Simulation summary

MoRuIrO6 (P-3m1, #164) (4 GPa) was studied in PBEsol+DMFT, where its largest paramagnetic-state d-shell local moment at long times equals 1.843 Bohr magnetons and its largest instantaneous d-electron local moment equals 2.177 Bohr magnetons.

W4ReMo3Sn4 (Amm2) (+0.75% biaxial strain in the (100) plane) was studied in r²SCAN, where its longest Re–neighbour distance in the first coordination sphere equals 3.186 Å and its strain perpendicular to the (100) plane equals -0.474 %.

Sr2Ni2As2N (C2/m, #12) was studied in SevenNet-l3i5 (machine-learned potential), where its minimum optical phonon frequency ω_min at the Γ point (imaginary modes negative) equals 60.99 cm-1.

FeC4O4 (Ibam, #72) was studied in HSE, where its calculated lowest direct band-gap energy E_dir equals 3.242 eV.

Within GGA-PBEsol, Pd3ZnO6 (Cmmm, #65) is found to have a volume of 10.9 A^3/atom.

Within r²SCAN, Sc8AsP5Se2 (Immm, #71) (fixed Sc8AsP5S2 cell) is found to have an average distance from each atom to its closest neighbor of 2.628 Å and a mean Se-site bond distance (CN = 6) of 2.702 Å.

Within r2SCAN+D3(BJ), SnPt2S3Se3 (P3m1, #156) is found to have an incompressibility of 45 GPa.

Ca6W2N6O (R-3, #148) (6 GPa) was studied in AM05, where its calculated lowest direct band-gap energy E_dir equals 1.439 eV.